Computed values

MgZn2Te3 (I-4m2) was studied in r2SCAN+rVV10, where its shear modulus G equals 20 GPa and its modulus of elasticity equals 51 GPa.
Within DFT-LDA, PdMg (Pnma) is found to have a shear modulus G of 31 GPa and a modulus of elasticity of 84 GPa.
Ga₄BaK₂Si₈Te₂₄ (P422) was studied in r2SCAN+rVV10, where its shear modulus G equals 10 GPa and its modulus of elasticity equals 24 GPa.
Within r2SCAN meta-GGA, Co₂AcSi₂ (Pnma) is found to have a shear modulus G of 54 GPa and a modulus of elasticity of 137 GPa.
Al₅Ga₂Th₆CsGe₂Si₉ (P-6m2) was studied in r2SCAN meta-GGA, where its shear modulus G equals 40 GPa and its modulus of elasticity equals 102 GPa.
Sn₃In₄Ni₇ (P6/m) was studied in r2SCAN meta-GGA, where its shear modulus G equals 53 GPa and its modulus of elasticity equals 138 GPa.
Within r2SCAN meta-GGA, Fe₁₃Nb₈Si₃ (P-3m1) is found to have a shear modulus G of 103 GPa and a modulus of elasticity of 261 GPa.
TaKSe₂ (P6₃/mmc) was studied in r2SCAN+rVV10, where its shear modulus G equals 43 GPa and its modulus of elasticity equals 107 GPa.
Within r2SCAN meta-GGA, ZnCd₄Rh₄V (Cmmm) is found to have a shear modulus G of 40 GPa and a modulus of elasticity of 109 GPa.
Bi₆Au₁₁ReSb₁₂Te₆ (P-3) was studied in r2SCAN meta-GGA, where its shear modulus G equals 21 GPa and its modulus of elasticity equals 58 GPa.
Within r2SCAN+rVV10, HfCdCsPSe₂ (Cmcm) is found to have a shear modulus G of 24 GPa and a modulus of elasticity of 60 GPa.
Within r2SCAN meta-GGA, Al₃SbTe₆ (P-31c) is found to have a shear modulus G of 6 GPa and a modulus of elasticity of 16 GPa.
Within r2SCAN meta-GGA, RuBi₆O₁₂ (P-1) is found to have a shear modulus G of 25 GPa and a modulus of elasticity of 69 GPa.
Within r2SCAN meta-GGA, V₂TaHfNaGe₂O (P4/nmm) is found to have a shear modulus G of 54 GPa and a modulus of elasticity of 142 GPa.
Within r2SCAN meta-GGA, Ag₃Pt₃Ir₃Ni (R-3m) is found to have a shear modulus G of 79 GPa and a modulus of elasticity of 210 GPa.
Within r2SCAN meta-GGA, Lu6Zr21C26 (Fm-3m) is found to have a shear modulus G of 147 GPa and a modulus of elasticity of 356 GPa.